* hexagonal Y3Cu2PdIn3 (#189): PET-MAD-S 1.6 (machine-learned potential) (remark: doubtful: it relaxed to a cell whose proportions differ from the given one's by over 8%) Voigt–Reuss–Hill shear modulus 32.97 GPa, modulus of elasticity (Hill average) 86.28 GPa, single-crystal elastic constant C11 117.8 GPa, single-crystal elastic constant C12 37.79 GPa, single-crystal elastic constant C13 69.29 GPa, single-crystal elastic constant C33 87.37 GPa
* rhombohedral ordered In0.4Al0.6P0.8As0.2 (#160): GFN1-xTB (tight binding) Voigt–Reuss–Hill shear modulus 25.49 GPa, modulus of elasticity (Hill average) 67.83 GPa, single-crystal elastic constant C11 101.8 GPa, single-crystal elastic constant C12 49.29 GPa, single-crystal elastic constant C13 43.30 GPa, single-crystal elastic constant C33 125.9 GPa
* orthorhombic TiMn3Au8 (#71): MACE-MPA-0 (machine-learned potential) Voigt–Reuss–Hill shear modulus 48.31 GPa, modulus of elasticity (Hill average) 129.6 GPa, maximum phonon frequency at Γ (simulation cell) 209.4 1/cm, formation energy referenced to the I4/mmm phases of MnAu2 and TiAu2 0.370 meV/atom, Poisson's ratio (Voigt–Reuss–Hill average) 0.341, vL (polycrystal) 3.735 km/s
* rhombohedral NbMoCuAl3 (#160): PET-OMAD-S (machine-learned potential) Voigt–Reuss–Hill shear modulus 98.54 GPa, modulus of elasticity (Hill average) 244.5 GPa, single-crystal elastic constant C11 283.9 GPa, single-crystal elastic constant C12 84.67 GPa, single-crystal elastic constant C13 87.09 GPa, single-crystal elastic constant C33 331.5 GPa